| Compound | Symmetry | System | Functional | Result |
|---|---|---|---|---|
| SrCaMgN₆C₆O₆ | R3 | - | PBEsol | low-frequency dielectric constant 11 |
| NbRh₂Al | P4/mmm | at the lattice parameters of MoRh₂Al | r²SCAN | phonon-induced electrical resistivity parallel to the basal plane at 300 K 10.04 micro-ohm cm; c-axis electron-phonon resistivity at 300 K 8.399 micro-ohm cm; electron-phonon interaction constant lambda 0.514; electronic mean free path at T = 300 K 12.74 nm |